- Σ3 (111)[1-10] symmetric tilt grain boundary in bcc Mo: PBEsol + Landauer transport (remark: the same calculation in r2SCAN missed its lab check) RA product 0.770 fΩ m², average reflection probability R 49.0 %, Landauer–Büttiker conductance per unit area 0.6368 ×10¹⁵ S/m²
- 8 Cl atoms per nm² between two Os2Al3-type Ru2Al3(110) crystals, written bottom/top, parallel close-packed rows: r²SCAN + Landauer transport (remark: this method missed its lab check on sharp joins of pure metals; an idealized interface) RA product 3.94 fΩ m², average reflection probability R 66.9 %, Landauer–Büttiker conductance per unit area 0.1699 ×10¹⁵ S/m²